DFT results

BeCdSi2P4 (I-4) by r2SCAN -> hole mass (harmonic mean over directions) 0.322 m_e
tetragonal K4Na4SOSe2 (I4mm, tetragonal) by TM (remark: doubtful: the cell isn't fully relaxed) -> hole mass (harmonic mean over directions) 1.957 m_e
triclinic CsSiS3 (P-1, triclinic) by r2SCAN-L -> hole mass (harmonic mean over directions) 1.658 m_e
tetragonal Ta2RuNiSn2 (I-42d, tetragonal) by r2SCAN+rVV10 -> hole mass (harmonic mean over directions) 0.540 m_e
BaSr3Sn4O12 (P4/mmm) by r2SCAN -> hole mass (harmonic mean over directions) 1.214 m_e
MgSb2 (Pna21) by LDA -> hole mass (harmonic mean over directions) 0.590 m_e
Al3GaN4 (P-4m2) by PBEsol (remark: doubtful) -> hole mass (harmonic mean over directions) 0.641 m_e
Na4Be4AsP3 (I4mm) by r2SCAN -> hole mass (harmonic mean over directions) 0.367 m_e, highest zone-centre vibration of the computed cell 588.1 cm⁻¹, energy of mixing from NaBeP and NaBeAs in the P4/nmm structure 1.765 meV/atom
tetragonal BeCdSnSiP4 (I-4, tetragonal) by r2SCAN -> hole mass (harmonic mean over directions) 0.262 m_e, highest zone-centre vibration of the computed cell 506.4 cm⁻¹, energy of mixing from BeCdSn2P4 and BeCdSi2P4 in the I-4 structure 30.57 meV/atom
monoclinic Cs2AcLaTeS3 (Pm, monoclinic) by r2SCAN -> hole mass (harmonic mean over directions) 0.710 m_e
KNa2As (Fm-3m) by PBEsol -> hole mass (harmonic mean over directions) 0.184 m_e, shear modulus (Hill average) 14.53 GPa, Young's modulus (Hill average) 36.00 GPa, elastic constant C11 37.81 GPa, elastic constant C12 15.55 GPa
B2Al2NAs2P (P1) by r2SCAN -> hole mass (harmonic mean over directions) 0.298 m_e, highest zone-centre vibration of the computed cell 768.8 cm⁻¹, energy of mixing from B2Al2NP3 and B2Al2NAs3 in the C2 structure -8.526 meV/atom
triclinic ZnAl2SeTe3 (P1, triclinic) by r2SCAN+SOC -> hole mass (harmonic mean over directions) 0.344 m_e
InGeS3 (P-31m) by rVV10 -> hole mass (harmonic mean over directions) 1.113 m_e, shear modulus (Hill average) 16.99 GPa, Young's modulus (Hill average) 43.80 GPa, elastic constant C11 105.2 GPa, elastic constant C12 34.79 GPa
orthorhombic NaGaSSe (I212121, orthorhombic) by r2SCAN -> hole mass (harmonic mean over directions) 0.599 m_e
monoclinic GeZrSnO6 (Cm, monoclinic) by r2SCAN+D3(BJ)-ATM -> hole mass (harmonic mean over directions) 3.786 m_e